DFT results

According to DFT (PBEsol), the (0001) surface plane of Sr₃CrN₃ (P6₃/m) (5.3 Å film) (remark: doubtful) has an ionisation energy of 2.22 eV.
According to DFT (PBEsol), the (0001) surface plane of D019 Fe₃Ga (P6₃/mmc) (8.2 Å film) has a net spin moment of 1.74 μ_B/atom.
According to HSE06 hybrid DFT, a 2D sheet of indium(I) iodide (InI) has a calculated Eg of 2.77 eV.
According to DFT (PBEsol), a neutral Ga vacancy in Ca2GaSn (Amm2) (28-atom cell) has a density of states N(E) averaged over approximately EF ± 0.4 eV of 0.441 states/eV per atom.
At the DFT (PBE) level, the (11-20) surface of RuIr (R-3m) (9.5 Å film) shows an average distance from each atom to its closest neighbor of 2.629 Å, a film thickness measured between the outermost atomic centers of 7.896 Å and a minimum distance between any two atoms of 2.595 Å.
According to DFT (PBEsol), the (11-20) surface of AlCu (R-3m) (6.9 Å film) has a density of states N(E) averaged over approximately EF ± 0.2 eV of 0.376 states/eV per atom.
According to RPBE, ZrO2 (Pca21) (remark: doubtful: it includes the strain energy of another functional's geometry) has an E_form of -3.23 eV/atom. Experimentally, ZrO2 (baddeleyite, P21/c) has a formation enthalpy of -1097.5 kJ/mol, or -3.7915 eV/atom (298.15 K).
At the DFT (PBE) level, a neutral Ga antisite on the Bi site in zinc-blende gallium bismuthide (32-atom cell) shows an average outward displacement of the defect's nearest neighbors of -0.269 Å and a maximum atomic displacement in the host lattice of 0.269 Å.
According to HSE06@PBE, the (112̄0) surface plane of GaAlSb₂ (R3m) (6.6 Å film) has a calculated Eg of 0.57 eV.
At the DFT (PBEsol) level, neutral interstitial Li in BaZnPF (P4/nmm) (32-atom cell, from the pure elements) (remark: doubtful: it includes the strain energy of another functional's geometry) shows a ΔEf of -0.09 eV.
According to SevenNet-0 (machine-learned potential), Co₅Ni₃Ge₅Si₃ (Pm) has a Debye characteristic temperature from elastic data of 351.6 K.
According to MACE-MPA-0 (machine-learned potential), a neutral Se antisite on the Te site (next to 3 W) in WMoSe₃Te (P3m1) (36-atom cell, from the pure elements) (remark: doubtful: it includes the strain energy of another functional's geometry) has a ΔEf of -0.92 eV.
According to HSE06 hybrid DFT, a neutral Al vacancy (site 1 of 3) in InAl₃N₄ (P3m1) (32-atom cell) (remark: doubtful) has a calculated width of the largest electronic gap close to EF of 0.817 eV and a net spin magnetization integrated over the cell of 2.999 μ_B.
According to vdW-DF-cx, the (110) surface plane of trichromium silicide (Cr₃Si) (Fm3̄m) (8.0 Å film) (remark: doubtful) has a density of states N(E) averaged over approximately EF ± 0.2 eV of 1.087 states/eV per atom, a spin polarization near EF of -6.30 % and a maximum spin magnetic moment on a single atom of 1.614 μ_B.
At the DFT (PBEsol) level, a neutral Ti vacancy in TiNbAl₆ (Cmmm) (32-atom cell) shows a density of states N(E) averaged over approximately EF ± 0.4 eV of 0.324 states/eV per atom.
According to DFT-LDA, a neutral In antisite on the Sb site (next to 4 Al) in In₃GaAl₂Sb₆ (P3m1) (36-atom cell, from the pure elements) (remark: doubtful: it includes the strain energy of another functional's geometry) has a ΔEf of 1.85 eV.
At the DFT (PBEsol) level, Cs₃Mg₃BrCl₈ (Cm) shows a hole effective mass (harmonic mean over directions) of 1.469 m0 and a ΔH_mix relative to CsMgCl₃ (R3̄m) and CsMgBr₃ (R3̄m) of 1.600 meV atom⁻¹.
At the DFT (PBE) level, Al₂TaNbO₈ (P2) shows a ρ_calc of 6.114 g/cm^3, an average distance from each atom to its closest neighbor of 1.911 Å, a unit cell dimension a of 4.565 Å, a cell parameter along the b axis of 5.513 Å, a c of 4.920 Å and a β (conventional cell) of 91.31 deg.
At the MACE-MPA-0 (machine-learned potential) level, GeSnO4 (Cmmm) shows an atomic volume of 11.1 Å3/atom.
According to DFT (PBEsol), the (100) surface plane of ZrCuSiP (P4/nmm) (3.6 Å film) has a surface energy γ of 1.82 J/m^2.
At the WC level, S on the P site (next to 4 Al) in InAl₂P₂As (P3m1) (1 in 8) (remark: doubtful) shows a net spin magnetization integrated over the cell of 0.004 μ_B and a maximum spin magnetic moment on a single atom of 0.000 μ_B.
According to DFT-LDA, Te on the Sb site in Ga₂PSb (P3m1) (1 in 9) (remark: doubtful: it includes the strain energy of another functional's geometry) has a substitution energy of 0.10 eV.
According to PET-OMAD-S (machine-learned potential), a neutral Al antisite on the W site in WAl₅ (P6₃22) (36-atom cell, Al-rich) has a ΔEf of 0.91 eV.
At the rev-vdW-DF2 level, TiCuAl (P3m1) (remark: doubtful: it includes the strain energy of another functional's geometry) shows an E_form of -0.07 eV/atom.